Computed values

MnFe2Ga3 in Cmmm by r2SCAN -> compression modulus 127 GPa
ZnRhF6 in R-3 by r2SCAN -> compression modulus 39 GPa
Ho₅Ni₁₉P₁₂ in P6̄2m, no. 189 by r2SCAN -> compression modulus 178 GPa
ZnFe(CO₃)₂ in R3̄, no. 148 by r2SCAN+U -> compression modulus 130 GPa